Simulation summary

| Formula | Space group | Method | Result |
|---|---|---|---|
| Na2LiPuBr6 | R3 | r2SCAN+rVV10 | μ_0M 0.20 T |
| Hf2TaIr | P4/mmm | r²SCAN | hyperbolic spectral bandwidth Δ(ħω) 0.00 eV; average interband contribution to Im(ε) in the 800–2500 nm range 47 |
| Cs2KPaS4 | P2/m | r2SCAN+rVV10 | formation energy -1.7 eV/atom |
| Cm(CN2)F | Cmcm | r2SCAN shifted to the HSE06 gap | direct optical absorption onset E_onset at 1 μm⁻¹ 4.55 eV; calculated onset–gap separation (E_onset − E_gap) 0.45 eV; direct optical absorption onset E_onset at 10 μm⁻¹ 4.77 eV; absorption coefficient at 589 nm from direct transitions 0.00 per μm; theoretical maximum power conversion efficiency of a 0.5 μm thick solar cell from direct absorption 0.0 % |